DFT results

| Formula | Symmetry | Theory | Result |
|---|---|---|---|
| orthorhombic Zr2WSi6 | #21 | SevenNet-0 (machine-learned potential) | cell volume per atom 15.4 Å³/atom |
| Al5P2As3 | I-4m2 | GFN1-xTB (tight binding) | c44 42.01 GPa; Poisson's ratio (Voigt–Reuss–Hill average) 0.300; H_V (empirical estimate) 4.790 GPa; v_L (polycrystal) 5.840 km s⁻¹; transverse sound velocity v_t of the polycrystalline aggregate 3.123 km s⁻¹; θ_D from elastic constants 373.3 K |